Computed values

Formula, Space group, System, Theory, Result
Ba2ThCu2Se5, C2/m, "neutral Cu_Se (site 1 of 3), 30-atom supercell, referenced to the pure elements", r2SCAN meta-GGA, formation enthalpy 4.34 eV
TiCoAl, I4mm, -, PBEsol+SOC, density of states within about 0.2 eV of the Fermi energy 0.967 states/eV per atom